Calculated properties

detailed balance with unit sticking on RPBE//rev-vdW-DF2 run on Al(CH3)3* on Mo(321) (remark: the same calculation in rev-vdW-DF2 missed its lab check on binding energies; some starts fell apart, so it may be short-lived) finished: log10 of the thermal desorption rate constant k_des in s⁻¹ at 200 °C = 4.8, log10 of the thermal desorption rate constant k_des in s⁻¹ at 300 °C = 7.1, log10 of the thermal desorption rate constant k_des in s⁻¹ at 400 °C = 8.7
detailed balance with unit sticking on optB88-vdW//rev-vdW-DF2 run on MoOBr3 on Si-terminated tetragonal MoSi2(112) (remark: the same calculation in rev-vdW-DF2 missed its lab check on binding energies; some starts fell apart, so it may be short-lived) finished: log10 of the thermal desorption rate constant k_des in s⁻¹ at 200 °C = -18.6, log10 of the thermal desorption rate constant k_des in s⁻¹ at 300 °C = -12.0, log10 of the thermal desorption rate constant k_des in s⁻¹ at 400 °C = -7.5
detailed balance with unit sticking on r2SCAN+rVV10//rev-vdW-DF2 run on CH3CH2CH3* on Ru(10-11) (remark: the same calculation in rev-vdW-DF2 missed its lab check on binding energies) finished: log10 of the thermal desorption rate constant k_des in s⁻¹ at 200 °C = 9.1, log10 of the thermal desorption rate constant k_des in s⁻¹ at 300 °C = 10.1, log10 of the thermal desorption rate constant k_des in s⁻¹ at 400 °C = 10.8
detailed balance with unit sticking on r2SCAN+rVV10//rev-vdW-DF2 run on SiF3I(ads) on TiSi2(021) (C49 structure, Si termination, a < c < b) (remark: the same calculation in rev-vdW-DF2 missed its lab check on binding energies) finished: log10 of the thermal desorption rate constant k_des in s⁻¹ at 200 °C = 13.2, log10 of the thermal desorption rate constant k_des in s⁻¹ at 300 °C = 13.7, log10 of the thermal desorption rate constant k_des in s⁻¹ at 400 °C = 13.9